Computed values

With binary-encounter-Bethe (BEB) theory on Hartree-Fock orbitals with an ωB97M-V threshold, we obtain for gaseous MnCl(CO)3 (name: tricarbonylchloromanganese) (remark: not checked against measurements; its ionization threshold is unsure; Hartree-Fock's electronic state may differ from DFT's) an electron-impact ionization rate coefficient (Maxwellian electrons, kT = 2 eV) of 1.9e-16 m³/s, an electron-impact ionization rate coefficient (Maxwellian electrons, kT = 3 eV) of 1.6e-15 m³/s, an electron-impact ionization rate coefficient (Maxwellian electrons, kT = 5 eV) of 1.1e-14 m³/s and an electron-impact ionization rate coefficient (Maxwellian electrons, kT = 10 eV) of 6.8e-14 m³/s.
Calculations on gaseous PtI3 (name: platinum triiodide) with binary-encounter-Bethe (BEB) theory on Hartree-Fock orbitals with an ωB97M-V threshold (remark: not checked against measurements; Hartree-Fock's electronic state may differ from DFT's) yield an electron-impact ionization rate coefficient (Maxwellian electrons, kT = 2 eV) of 8.8e-16 m³/s, an electron-impact ionization rate coefficient (Maxwellian electrons, kT = 3 eV) of 6.5e-15 m³/s, an electron-impact ionization rate coefficient (Maxwellian electrons, kT = 5 eV) of 3.7e-14 m³/s and an electron-impact ionization rate coefficient (Maxwellian electrons, kT = 10 eV) of 1.7e-13 m³/s.
With binary-encounter-Bethe (BEB) theory on Hartree-Fock orbitals with an ωB97M-V threshold, we obtain for gaseous IrOCl (name: chlorooxoiridium) (remark: not checked against measurements; Hartree-Fock's electronic state may differ from DFT's) an electron-impact ionization rate coefficient (Maxwellian electrons, kT = 2 eV) of 1.4e-16 m³/s, an electron-impact ionization rate coefficient (Maxwellian electrons, kT = 3 eV) of 1.3e-15 m³/s, an electron-impact ionization rate coefficient (Maxwellian electrons, kT = 5 eV) of 9.6e-15 m³/s and an electron-impact ionization rate coefficient (Maxwellian electrons, kT = 10 eV) of 5.5e-14 m³/s.
Calculations on gaseous ScCl3(CO) (name: carbonyltrichloroscandium) with binary-encounter-Bethe (BEB) theory on Hartree-Fock orbitals with an ωB97M-V threshold (remark: not checked against measurements; Hartree-Fock's electronic state may differ from DFT's) yield an electron-impact ionization rate coefficient (Maxwellian electrons, kT = 2 eV) of 2e-16 m³/s, an electron-impact ionization rate coefficient (Maxwellian electrons, kT = 3 eV) of 2.1e-15 m³/s, an electron-impact ionization rate coefficient (Maxwellian electrons, kT = 5 eV) of 1.7e-14 m³/s and an electron-impact ionization rate coefficient (Maxwellian electrons, kT = 10 eV) of 9.5e-14 m³/s.
Calculations on gaseous SnCl3(acac) (name: (acetylacetonato)trichlorotin) with binary-encounter-Bethe (BEB) theory on Hartree-Fock orbitals with an ωB97M-V threshold (remark: not checked against measurements) yield an electron-impact ionization rate coefficient (Maxwellian electrons, kT = 2 eV) of 3.8e-16 m³/s, an electron-impact ionization rate coefficient (Maxwellian electrons, kT = 3 eV) of 3.6e-15 m³/s, an electron-impact ionization rate coefficient (Maxwellian electrons, kT = 5 eV) of 2.7e-14 m³/s and an electron-impact ionization rate coefficient (Maxwellian electrons, kT = 10 eV) of 1.6e-13 m³/s.
With binary-encounter-Bethe (BEB) theory on Hartree-Fock orbitals with an ωB97M-V threshold, we obtain for gaseous Al(SiMe3)Cl2 (name: dichloro(trimethylsilyl)aluminium) (remark: not checked against measurements) an electron-impact ionization rate coefficient (Maxwellian electrons, kT = 2 eV) of 4.3e-16 m³/s, an electron-impact ionization rate coefficient (Maxwellian electrons, kT = 3 eV) of 3.8e-15 m³/s, an electron-impact ionization rate coefficient (Maxwellian electrons, kT = 5 eV) of 2.6e-14 m³/s and an electron-impact ionization rate coefficient (Maxwellian electrons, kT = 10 eV) of 1.4e-13 m³/s.
Calculations on gaseous RuCp(dmpd) (name: (cyclopentadienyl)(2,4-dimethylpentadienyl)ruthenium) with binary-encounter-Bethe (BEB) theory on Hartree-Fock orbitals with an ωB97M-V threshold (remark: not checked against measurements; Hartree-Fock's electronic state may differ from DFT's) yield an electron-impact ionization rate coefficient (Maxwellian electrons, kT = 2 eV) of 1.6e-15 m³/s, an electron-impact ionization rate coefficient (Maxwellian electrons, kT = 3 eV) of 9.7e-15 m³/s, an electron-impact ionization rate coefficient (Maxwellian electrons, kT = 5 eV) of 5.2e-14 m³/s and an electron-impact ionization rate coefficient (Maxwellian electrons, kT = 10 eV) of 2.4e-13 m³/s.
Calculations on gaseous SnCl3(NEt2) (name: trichloro(diethylamido)tin) with binary-encounter-Bethe (BEB) theory on Hartree-Fock orbitals with an ωB97M-V threshold (remark: not checked against measurements) yield an electron-impact ionization rate coefficient (Maxwellian electrons, kT = 2 eV) of 4.2e-16 m³/s, an electron-impact ionization rate coefficient (Maxwellian electrons, kT = 3 eV) of 3.8e-15 m³/s, an electron-impact ionization rate coefficient (Maxwellian electrons, kT = 5 eV) of 2.8e-14 m³/s and an electron-impact ionization rate coefficient (Maxwellian electrons, kT = 10 eV) of 1.6e-13 m³/s.
Calculations on gaseous Rh(CO)(NO) (name: carbonyl(nitrosyl)rhodium) with binary-encounter-Bethe (BEB) theory on Hartree-Fock orbitals with an ωB97M-V threshold (remark: not checked against measurements; its ionization threshold is unsure; Hartree-Fock's electronic state may differ from DFT's) yield an electron-impact ionization rate coefficient (Maxwellian electrons, kT = 2 eV) of 3.9e-16 m³/s, an electron-impact ionization rate coefficient (Maxwellian electrons, kT = 3 eV) of 2.6e-15 m³/s, an electron-impact ionization rate coefficient (Maxwellian electrons, kT = 5 eV) of 1.5e-14 m³/s and an electron-impact ionization rate coefficient (Maxwellian electrons, kT = 10 eV) of 7.2e-14 m³/s.
With binary-encounter-Bethe (BEB) theory on Hartree-Fock orbitals with an ωB97M-V threshold, we obtain for gaseous GeCl4(NH3) (name: amminetetrachlorogermanium) (remark: not checked against measurements) an electron-impact ionization rate coefficient (Maxwellian electrons, kT = 2 eV) of 3e-16 m³/s, an electron-impact ionization rate coefficient (Maxwellian electrons, kT = 3 eV) of 3e-15 m³/s, an electron-impact ionization rate coefficient (Maxwellian electrons, kT = 5 eV) of 2.2e-14 m³/s and an electron-impact ionization rate coefficient (Maxwellian electrons, kT = 10 eV) of 1.2e-13 m³/s.
Calculations on gaseous CoOCl2 (name: dichlorooxocobalt) with binary-encounter-Bethe (BEB) theory on Hartree-Fock orbitals with an ωB97M-V threshold (remark: not checked against measurements; Hartree-Fock's electronic state may differ from DFT's) yield an electron-impact ionization rate coefficient (Maxwellian electrons, kT = 2 eV) of 1e-16 m³/s, an electron-impact ionization rate coefficient (Maxwellian electrons, kT = 3 eV) of 1.2e-15 m³/s, an electron-impact ionization rate coefficient (Maxwellian electrons, kT = 5 eV) of 9.5e-15 m³/s and an electron-impact ionization rate coefficient (Maxwellian electrons, kT = 10 eV) of 5.7e-14 m³/s.
Calculations on gaseous Ru(cod)(CO) (name: carbonyl(1,5-cyclooctadiene)ruthenium) with binary-encounter-Bethe (BEB) theory on Hartree-Fock orbitals with an ωB97M-V threshold (remark: not checked against measurements; Hartree-Fock's electronic state may differ from DFT's) yield an electron-impact ionization rate coefficient (Maxwellian electrons, kT = 2 eV) of 1.5e-15 m³/s, an electron-impact ionization rate coefficient (Maxwellian electrons, kT = 3 eV) of 8.7e-15 m³/s, an electron-impact ionization rate coefficient (Maxwellian electrons, kT = 5 eV) of 4.5e-14 m³/s and an electron-impact ionization rate coefficient (Maxwellian electrons, kT = 10 eV) of 2.1e-13 m³/s.